formula & symmetry & functional & result \\
\hline
O$_{12}$TcTi$_{5}$ & P$\bar{4}$2$_{1}$m, tetragonal & r²SCAN & maximum on-site magnetic moment 1.58 μB; magnetic polarization J 0.00 T; energetic preference for ferromagnetism over the lowest-lying alternative ordering -101 meV per magnetic atom \\
Ba3CaBe4(CN2)2N4 & P4/nbm & HSE06 & calculated smallest direct band-gap energy E$_{g}$,dir 3.11 eV; calculated E$_{g}$ (with SOC) 3.11 eV \\